Crystal, Case, Theory, Remark, "Reaction energy per pair of charges placed on the surfaces, relative to the clean slab (negative if favourable) [eV]", "Ionisation potential shift relative to the clean slab (measured from the bulk valence band maximum, averaged over the two faces) [eV]"
Pca2_1 HfO2 (011) slab in vacuum (8 cation layers), "P ∥ c, 1×2 cell, 1 O²⁻ moved (P− face → P+ face) per 74 Å²", one-shot HSE06 on r²SCAN+rVV10 orbitals and geometries, not checked against measurements; the bare film is only metastable, -1.267, 0.19